We ran PBEsol ΔSCF on r2SCAN+rVV10 geometries on a surface Hf atom (bonded to 6 O, and to O of the adsorbate; 1.6 Å below the adsorbate-free surface's top heavy atom) beside intact adsorbed acetic acid on aminated monoclinic HfO2(001) with 3.8 × 10¹⁴ cm⁻² bridging NH2 and 3.8 × 10¹⁴ cm⁻² bridging OH (coverage 0.95 per nm²) (remark: its lab check passed, but had no case like this; the surface is metastable, as it has a lower form; its calibration, in a metal, may not carry over; at best metastable, as a reacted form is lower; a bond of the surface opens; less sure for a transition metal in a compound) and found that its core-level Hf 4f7/2 binding energy (from the vacuum level of the adsorbate-free surface, calibrated to one measured line) is 20.57 eV. When a Hf atom (bonded to 3 N and 5 C, and to O of the surface) of intact adsorbed HfCp(NMe2)3 on dried a-SiO2 with strained, exposed Si atoms and 1.4 free OH groups per nm² (coverage 0.69 per nm²) is calculated with HSE06 ΔSCF on r2SCAN+rVV10 geometries (remark: its lab check passed, but had no case like this; one small patch, and a learned potential made the glass; the surface is metastable, as it has a lower form; partly dissociated, with a bond stretched by over 18%; its calibration, in a metal, may not carry over; less sure for a transition metal in a compound), the core-level Hf 4f7/2 binding energy (from the vacuum level of the adsorbate-free surface, calibrated to one measured line) is 22.40 eV.